With DFT (r2SCAN), we obtain for Fe₂IrSi (F4̄3m, No. 216) a bulk modulus of 235 GPa.
With diffusion Monte Carlo on cohesion (with LDA's fixed nodes), we obtain for BeAl₂SiN₄ (I4̄2m, No. 121) a cohesive energy by diffusion Monte Carlo of 5.80 eV per atom.
With hybrid DFT (HSE06), we obtain for La₂SnTe (C2/c, No. 15) a calculated band gap of 0.00 eV.
With DFT (r2SCAN), we obtain for the (010) face of Mn₅Al (Cmmm, No. 65) a surface energy of 1.90 J/m².
With derived from diffusion Monte Carlo on cohesion (with LDA's fixed nodes) and from the RPA on formation and cohesion (on r2SCAN's orbitals), we obtain for SrCaSi (Pnma, No. 62) a shortfall of the RPA's cohesive energy of 0.20 eV per atom.
With DFT (r2SCAN), we obtain for HfZr₂ (P6/mmm, No. 191) a density of 8.83 g/cm³, an energy above competing phases of -20 meV/atom and a states at Fermi level of 0.67 per eV per atom.
With an independent-particle absorption spectrum (r2SCAN, shifted to HSE06's gap), we obtain for LaIn₃S₆ (P2₁/m, No. 11) (gap: HSE06, wavelength: 589, thickness: 500) a calculated height of the onset of absorption above the band gap of 0.18 eV, a refractive index at 589 nm of 3.00 and a birefringence at 589 nm of 0.182.
With r2SCAN+rVV10, we obtain for the (202̄1) face of Mn₃N (P6₃22, No. 182) a surface energy of 1.93 J/m².
Calculations on Ga2Se5 (C2/m) with hybrid DFT (HSE06) yield a calculated least direct gap of 2.12 eV and a calculated band gap with spin-orbit coupling of 1.71 eV.
With derived from DFT (r2SCAN), we obtain for Tl₈S₃I₂ (C2/m, No. 12) a band gap of the r2SCAN run from which G0W0 starts of 1.19 eV.
With rev-vdW-DF2, we obtain for telluronevskite (Bi₃TeSe₂) an energy of formation of -0.25 eV per atom.
With DFT (r2SCAN), we obtain for ScMn₂Ga₅ (P4/mmm, No. 123) a volume of 15.7 Å³ per atom.
With r2SCAN+DMFT at 600 K with a fixed double counting, we obtain for TbFeAl₄ (Pmma, No. 51) (double counting: fixed, kelvin: 600) (remark: 4f levels left out) a magnetic ions' share of the states at the poorer edge of the gap by DMFT, taken as 0 if there is no gap or a wide band sets it of 0.00 %.
Calculations on Li₄P₂O₇ (P1̄, No. 2) (gap: G0W0, wavelength: 150, thickness: 500) with r2SCAN with independent particles and G0W0's gap, at 150 nm yield a refractive index at 150 nm, if that lies below the direct gap of 1.61 and a birefringence at 150 nm, if that lies below the direct gap of 0.014.
Calculations on the (110) surface of CuAlTeS (Cc) with DFT (r2SCAN) yield a surface energy of 0.43 J/m².
With r2SCAN+U, we obtain for Ca₆FeRh₃O₁₂ (R32, No. 155) a volume of 11.9 Å³ per atom.